First-principles data

We ran LAK on a Fe_Ru center in RuCu₂Al₆ (P-3m1) (site fraction 1/4) (remark: doubtful: it includes the strain energy of another functional's geometry) and found that its substitution energy E_sub is 1.54 eV. We ran DFT-PBE on In substituting for Sn in Cu2SnBi (P-6m2) (1 in 8) and found that its lattice constant a is 4.318 angstrom, its lattice parameter c is 5.151 angstrom, its average bond length at the dopant site (6 nearest neighbors) is 2.810 angstrom and its relative variation of the volume per atom is -0.107 %. When the epsilon-Ag₃Sn(100) surface (7.3 Å thick layer) is calculated with DFT-PBE, the avg. NN distance r_NN is 2.979 angstrom, the slab thickness d between the centres of the outermost atoms is 5.131 angstrom and the minimum interatomic distance is 2.913 angstrom. When Y₄Pt₄Sn₃Ge (P-43m) is calculated with DFT-r2SCAN (remark: doubtful: the cell and its end members may not have kept one structure), the YPtSn–YPtGe mixing energy (F-43m endmembers as reference) is 9.648 meV/atom. We ran SevenNet-0 (machine-learned potential) on a neutral V_O center (next to 2 Ru and 1 Ti) in TiRuO₄ (P-42₁m) (24 atoms per supercell, pure elements as reference) and found that its formation energy is 3.03 eV. When KNaTeO₃ (P3) is calculated with DFT-PBEsol, the average electron effective mass is 1.36 mₑ. When a Nb_Ta center in cubic Laves phase TaCo₂ (site fraction 1/8) is calculated with DFT-PBE, the density of states within about 0.4 eV of the Fermi energy is 1.466 states/eV per atom, the near-E_F spin polarization is -12.93 % and the max. atomic spin moment m_s is 0.378 Bohr magnetons. When Al₅P₃As₂ (Imm2) is calculated with DFT-PBE (remark: doubtful), the average electron effective mass is 0.33 mₑ. When Ir₂Pd (I4/mmm) is calculated with rev-vdW-DF2, the density of states within about 0.4 eV of the Fermi energy is 1.224 states/eV per atom. We ran DFT-PBE on Al₅PAs₃Sb (R3m) and found that its lattice constant a is 4.091 angstrom and its lattice parameter c is 50.17 angstrom. When LiMgPtSn (F-43m) is calculated with RPBE, the density of states within about 0.4 eV of the Fermi energy is 0.256 states/eV per atom. We ran DFT (LDA) on an As_S center in a sheet of GaS (doped with 25% arsenic, biaxially strained in-plane by +1.2%) (remark: doubtful) and found that its M_tot per cell is 0.000 Bohr magnetons and its max. atomic spin moment m_s is 0.000 Bohr magnetons. We ran PBE+D4 on NaCl-type LiH and found that its computed E_g^dir is 3.138 eV. Experimentally, SiO2 (amorphous) has an ionisation energy of 9.4 eV. When a (0001) slab of quartz (SiO₂) (P3₂21) (5.5 Å thick layer) is calculated with HSEsol, the ionization potential (IP) is 9.55 eV. We ran DFT-PBEsol on the CoNiGeSi(100) surface (P2₁) (9.0 Å thick layer) and found that its specific surface energy is 1.13 J/m2. When the oP10-FeB₄(010) surface (7.9 Å thick layer) is calculated with DFT (LDA) (remark: doubtful), the specific surface energy is 4.14 J/m2. We ran DFT-PBEsol on the (010) surface of TiNbO4 (Cmmm) (13.6 Å film) and found that its workfunction is 4.50 eV. We ran PBE+D3(BJ) on an isolated sheet of BiSbS₃ (R3m) (1L nanosheet) (remark: doubtful) and found that its ionization potential (IP) is 6.05 eV. When ZrNiAl-type YPdAl is calculated with MACE-MPA-0 (machine-learned potential), the mean atomic volume is 20.5 Å3/atom. When In2SeS (R3m) is calculated with PBE+D3(BJ), the average electron effective mass is 0.11 mₑ. We ran DFT-PBE on the (100) surface of Ag2CoSn (P4/nmm) (4.1 Å film) (remark: doubtful: it includes the strain energy of another functional's geometry) and found that its specific surface energy is 0.86 J/m2. When Hf substituting for Ti in TiMo (Pm-3m) (1 in 16) is calculated with TPSS, the density of states within about 0.4 eV of the Fermi energy is 1.509 states/eV per atom. We ran PBE+D3(BJ) on an isolated sheet of Tl₂O (R-3m) (4-layer) and found that its electron affinity (EA) is 3.79 eV. We ran PET-OMAD-S (machine-learned potential) on Ca2AsP5 (Cm) and found that its incompressibility is 51 GPa. We ran DFT-PBEsol on Sn substituting for Ti (next to 1 C and 5 N) in Hf2Ti6CN7 (I4/mmm) (1 in 12) and found that its substitution energy E_sub is 6.48 eV. Measurements on SnS2 (CdI2 type (C6), P-3m1) find a smallest direct gap of 2.88 eV (direct transition, optical absorption). When 4H-SnS2 (P63mc) is calculated with DFT-HSE06, the computed E_g^dir is 2.233 eV. We ran DFT-PBEsol on an In_Sn center (site 1 of 4) in Sn₄Ge₉Si₃ (P3m1) (x_In = 25%) and found that its lattice constant a is 4.098 angstrom, its lattice parameter c is 27.47 angstrom, its average bond length at the dopant site (4 nearest neighbors) is 2.634 angstrom and its relative variation of the volume per atom is -0.308 %. We ran r²SCAN+rVV10 on the Si(001) surface (4.1-Å-thick slab passivated with hydrogen) and found that its ionization potential (IP) is 5.86 eV. In experiments on bulk GaP (F-43m), the smallest direct gap is 2.77 eV (E0 transition). We ran DFT-PBE on the GaP(110) surface (7.7 Å thick layer) and found that its computed E_g^dir is 1.924 eV. We ran DFT-PBEsol on the NiAs-type CrSb(10-10) surface (6.8 Å thick layer) and found that its specific surface energy is 1.19 J/m2. We ran DFT-PBE on GaSc3N4 (Cmmm) and found that its lattice constant a is 6.251 angstrom, its unit-cell edge length b is 9.056 angstrom, its lattice parameter c is 3.154 angstrom, its D_calc is 4.847 g/cm^3, its avg. NN distance r_NN is 2.206 angstrom and its mean Ga–neighbor distance (6 nearest neighbors) is 2.224 angstrom. We ran PBE+D3 on a neutral Si_Ge center in Sn₂GeSi (P-4m2) (in-plane strain: +0.5% biaxial, plane: (001), cell size: 32 atoms, μ_i = μ_i(pure element)) (remark: doubtful: it includes the strain energy of another functional's geometry) and found that its formation energy is 0.20 eV.